DFT results

- YLuGe2 (space group Pmma), (1+1) SL: HSE06 volume 22.0 Å³ per atom
- YCo2Ge (space group Cmcm): r2SCAN (remark: doubtful) volume 16.1 Å³ per atom
- Nb4FeCu (space group P4/nbm), (1+1) SL: PBEsol volume 15.4 Å³ per atom
- Hf4AgHgN2 (space group P-3m1), (2+2) SL: r2SCAN+SOC volume 16.3 Å³ per atom
- Sc2Mn2CoAl (space group C2/m): PBEsol volume 14.2 Å³ per atom
- NbSeS (space group R3m), 2 + 2 superlattice: vdW-DF3-opt1 volume 20.1 Å³ per atom
- NbVFe (space group Pmmn), (2+2) SL: r2SCAN volume 13.7 Å³ per atom
- ordered SrAl0.5In0.5Bi2 (space group Pmma), (2+2) SL: HISS+SOC volume 30.7 Å³ per atom